First-principles data

Compound  Symmetry  System  Theory  Result
BiMnPtO5  Pbam  temperature: 300  r²SCAN  four-phonon scattering rate of heat-carrying phonons normalized to their total rate at 300 K (Boltzmann equation, r2SCAN functional) 12.0 %; phonon mean free path at 50% cumulative lattice thermal conductivity at 300 K (BTE, r2SCAN) 25.0 nm
KMgCrO4F  Pna2_1  temperature: 300  r²SCAN  four-phonon scattering rate of heat-carrying phonons normalized to their total rate at 300 K (Boltzmann equation, r2SCAN functional) 18.8 %; phonon mean free path at 50% cumulative lattice thermal conductivity at 300 K (BTE, r2SCAN) 10.3 nm
InSnGeAs  R3m  temperature: 300  r²SCAN+rVV10  four-phonon scattering rate of heat-carrying phonons normalized to their total rate at 300 K (Boltzmann equation, r2SCAN functional) 20.4 %; phonon mean free path at 50% cumulative lattice thermal conductivity at 300 K (BTE, r2SCAN) 360.0 nm; gain in phonon thermal conductivity at 300 K on removing isotope scattering (r2SCAN with a dispersion correction) 3.4 %
Ge13Se3  Cmcm  temperature: 300  r²SCAN  four-phonon scattering rate of heat-carrying phonons normalized to their total rate at 300 K (Boltzmann equation, r2SCAN functional) 13.9 %; phonon mean free path at 50% cumulative lattice thermal conductivity at 300 K (BTE, r2SCAN) 26.0 nm